crystal	space group	functional	result	experimental value
AlPO4-34	R-3, No. 148	r²SCAN+rVV10	density 1.48 g/cm³; energy above competing phases 50 meV/atom; cohesive energy 5.95 eV/atom	AlPO4 (P3121): density = 2.57 g/cm³ (printed as specific gravity)
Tl2Cd3Te4	I-42d, No. 122	r²SCAN+rVV10	calculated least direct gap 1.26 eV	-
Lu2AgCuSe4	P2/m, No. 10	DFT (r2SCAN)	energy of formation -1.4 eV/atom	-
SrV2O6	C2/m	r²SCAN+rVV10	density 4.45 g/cm³; energy above competing phases 70 meV/atom; cohesive energy 6.01 eV/atom	-